DFT results

At the DFT-r2SCAN level, the B-doped Σ3 (112)[1-10] symmetric tilt grain boundary of fcc Ir (solute coverage 1.38 atoms/nm²) (remark: this method missed its lab check) shows a minimum segregation energy over all sites, relative to the most stable bulk Ir site (negative if bound) of -1.60 eV.